{"compound": "diamond cubic Si", "system": "Clᵢ-C_Si complex, charge +1, C1 symmetry, atom: the defect's Cl, with 2 Si as neighbours", "method": "r²SCAN", "∠(Si–Cl–Si) [°]": 138}